Task: estimate the ωB97M-V//r2SCAN+rVV10 result for the reaction O-Co(C5H5)* + iPrOH → O-Co(OiPr)* + CpH (co-reactant's ligand exchange; following O-H* + CoCp2 → O-Co(C5H5)* + CpH; the grafted Co is bonded to one O and one OH of the surface) on hydroxylated α-cristobalite SiO2(101) with 4.9 single silanols per nm² (1.63 nm² cell) (remark: not checked against measurements; the reference surface isn't in its lowest form; the reference surface relaxed to a lower form).
Answer: precursor-state adsorption energy before reaction (negative = bound) -0.98 eV

Q: What does RPBE//r2SCAN+rVV10 give for the etch step (*Ge)2(*GeH)Ge(OH) + HF(g) → (*Ge)2GeF(OH) + *GeH2 (HF breaking the Ge-Ge dimer bond) on germanium (100) surface in the 2×1 reconstruction with one hydrogen atom at each end of every dimer (1.28 nm² cell) (remark: not checked against measurements)?
A: The adsorption energy of the pre-reaction complex (negative if exothermic) is -0.31 eV and the product energy relative to the separated reactants is -0.15 eV.

Q: What does RPBE//r2SCAN+rVV10 give for the reaction Si-N-H* + BCl3 → Si-N-BCl2* + HCl (next cycle's ligand exchange; following N-H* + SiCl4 → N-SiCl3* + HCl and then N-SiCl3* + NH3 → N-SiCl2(NH2)* + HCl and then N-SiCl2(NH2)* + NH3 → N-SiCl(NH2)2* + HCl and then N-SiCl(NH2)2* + NH3 → N-Si(NH2)3* + HCl; the grafted Si is bonded to one NH of the surface) on (0001) surface of β-Si3N4 covered with NH2 (6.0 nm⁻²) and NH (6.0 nm⁻²) (1.50 nm² cell) (remark: not checked against measurements)?
A: The energy of adsorption of the unreacted species (exothermic taken as negative) is -0.71 eV, the reaction energy with reactants and products at infinite separation is -0.26 eV, the energy of reaction ΔE_r at the most favourable site studied (reactants and products both separated) is -0.38 eV, the ΔE (separated reactants → adsorbed products, before desorption) is -0.20 eV and the desorption energy of the gaseous byproduct is -0.05 eV.

Q: What does HSE06-D3(BJ)//r2SCAN+rVV10 with a CCSD(T) cluster correction give for the etch step (*C)2(*CH)CH + CF3(g) → (*C)2(*CH)C• + CHF3(g) (CF3• taking H) on dimer-reconstructed diamond(100)-(2×1) capped with one H per dimer atom (1.01 nm² cell) (remark: not checked against measurements)?
A: The adsorption energy of the pre-reaction complex (negative if exothermic) is -0.12 eV, the ΔE_rxn with reactants and products at infinite separation is -0.09 eV, the energy of the adsorbed products relative to the separated reactants is -0.33 eV and the desorption energy E_des of the volatile product is 0.24 eV.

Task: estimate the RPBE//r2SCAN+rVV10 result for the etch step (*Si)(*SiH)2Si(CH3) + H2O(g) → (*Si)(*SiH)Si(CH3)(OH) + *SiH2 (H2O breaking the Si-Si chain bond) on hydrogen-terminated silicon (110) with one Si-H bond per top-layer atom (1.25 nm² cell) (remark: not checked against measurements).
Answer: adsorption energy of the pre-reaction complex (negative if exothermic) 0.03 eV and product energy relative to the separated reactants 1.36 eV

Task: estimate the r2SCAN+rVV10 result for the reaction SiF4(g) → SiF3* + F* (dissociative adsorption) at the two atoms of one dimer (bare Si and bare Si) on 3C-SiC(001)-2×1 with the rest of the surface covered by H (1.52 nm² cell) (remark: not checked against measurements).
Answer: precursor-state adsorption energy before reaction (negative = bound) -0.32 eV and reaction energy from separated reactants to product -2.84 eV

Q: What does rev-vdW-DF2//r2SCAN+rVV10 give for the reaction H2(g) + Cl* → H* + HCl(g) (exchange with a surface group; the molecule's H atom bonds to the surface group's Cl atom, and the rest of the molecule stays on the surface) at a surface Al atom on AlN(11-20) slab, otherwise clean (a neighbouring N bears H, 1.07 nm² cell) (remark: not checked against measurements)?
A: The energy of adsorption of the unreacted species (exothermic taken as negative) is -0.26 eV and the reaction energy with reactants and products at infinite separation is 1.77 eV.

Q: What does r2SCAN+rVV10 give for the reaction N-H* + SiH3(NiPr2) → N-SiH3* + HNiPr2 (first ligand exchange) on aminated monoclinic HfO2(001), with 3.8 bridging NH2 and 3.8 bridging OH per nm² (1.06 nm² cell) (remark: not checked against measurements)?
A: The energy of adsorption of the unreacted species (exothermic taken as negative) is -0.75 eV, the reaction energy with reactants and products at infinite separation is 0.67 eV, the energy of reaction ΔE_r at the most favourable site studied (reactants and products both separated) is -0.28 eV, the ΔE (separated reactants → adsorbed products, before desorption) is -0.30 eV and the desorption energy of the gaseous byproduct is 0.96 eV.

Q: What does rev-vdW-DF2//r2SCAN+rVV10 give for the ligand transfer F* + SiHCl(CH3)2 → H* + SiFCl(CH3)2, which hands H to a top La atom (originally bonded to 9 F) on (0001) facet of LaF3 (1.33 nm² cell) (remark: not checked against measurements)?
A: The adsorption energy of the unreacted molecule (negative = exothermic) is -0.48 eV, the ΔE (separated reactants → separated products) is 1.01 eV, the reaction energy before product desorption, relative to the separated reactants is 0.47 eV and the desorption energy of the product molecule is 0.54 eV.

Q: What does RPBE//r2SCAN+rVV10 give for the ligand transfer O* + MoF6 → O-MoF5* + F*, which hands F to a top Al atom (originally bonded to 3 O) on bare amorphous Al2O3 (1.11 nm² cell) (remark: not checked against measurements; a ligand has nearly transferred in the adsorbed state; one patch of a glass that a learned potential made)?
A: The adsorption energy of the unreacted molecule (negative = exothermic) is -1.25 eV.

Task: estimate the rev-vdW-DF2//r2SCAN+rVV10 result for the etch step (*GeF)(*Si)2SiF + HF(g) → (*Si)2SiF2 + *GeHF (HF breaking the Si-Ge dimer bond) on Si0.5Ge0.5(100)-(2×1):F (one F per dimer atom) (at the Si that starts bonded to F at 1.60, Si at 2.35, Si at 2.36 and Ge at 2.47 Å, whose 2.47 Å bond breaks, 1.22 nm² cell) (remark: not checked against measurements; one random arrangement of the alloy).
Answer: adsorption energy of the pre-reaction complex (negative if exothermic) -0.51 eV

Q: What does rev-vdW-DF2//r2SCAN+rVV10 give for the ligand transfer F* + AlCl(CH3)2 → Cl* + AlF(CH3)2, which hands Cl to a top Zr atom (originally bonded to 5 F and 3 O; already with 1 Cl in place of as many F) on fluorinated (-111) facet of m-ZrO2 carrying 18.0 F per square nanometre (1.33 nm² cell) (remark: not checked against measurements; the starting surface has a lower form; the surface is metastable, as it has a lower form)?
A: The adsorption energy of the unreacted molecule (negative = exothermic) is -1.22 eV and the reaction energy before product desorption, relative to the separated reactants is -0.68 eV.

Task: estimate the RPBE//r2SCAN+rVV10 result for the reaction AsH2C(CH3)3(g) → AsHC(CH3)3* + H* (dissociative adsorption; AsHC(CH3)3 goes to the Ga atom and H to the As atom) at two bonded surface atoms (bare Ga and bare As) on clean GaAs(110) (1.35 nm² cell) (remark: not checked against measurements).
Answer: precursor-state adsorption energy before reaction (negative = bound) -0.07 eV and reaction energy from separated reactants to product 0.13 eV